{"compound": "ZrSi", "space_group": "#63", "system": "Si interstitial", "method": "DFT-r2SCAN", "remark": "not checked against measurements; a lower path may exist", "saddle-point volume minus initial-state volume for a jump along b [Å3]": 10.9, "Vineyard attempt frequency along b [THz]": 29, "modulus of the imaginary phonon frequency at the saddle-point configuration, jump along [010] [THz]": 3.1}